Q: What does PET-OMat-S+D3(BJ) (machine-learned potential) give for Cd4SeTe3 (space group R3m, No. 160) (pressurized to 4 GPa)?
A: The atomic volume is 30.6 Å^3/atom.